Computed values

With r2SCAN+rVV10, we obtain for the etch step (*O)3SiF + H(g) → (*O)2SiF• + *OH (H• breaking the Si-O back bond, from the O side) on amorphous SiO2 surface bearing 4.1 OH per square nanometre (at a site where one Si atom starts bonded to F at 1.58, O at 1.60, O at 1.61, O at 1.63 Å, 1.45 nm² cell) (remark: this method missed its lab check on barriers; one patch of a glass that a learned potential made; one site of one small amorphous model; semilocal DFT tends to lower or remove radicals' barriers; the reference surface relaxed to a lower form; the surface is metastable, as it has a lower form) an activation energy from the adsorbed state of 1.45 eV, a transition-state energy relative to the separated reactants of 1.33 eV, a reverse reaction barrier of 1.62 eV and an overall activation energy, taken as the largest climb from any state to a later one of 1.45 eV.